First-principles data

With r2SCAN with HSE06 band edges, we obtain for a Li_Cd center in orthorhombic CdBeS2 (space group Pna2_1) (optimal growth conditions for forming the defect) (remark: further charges may be stable) a formation energy with the Fermi level at midgap of -0.21 eV.
With DFT-r2SCAN, we obtain for the (01-12) surface of AgRuF6 (space group R-3) (ending in F over 2 F) a magnetization integrated within the sphere around each topmost Ru atom of 1.55 Bohr magnetons.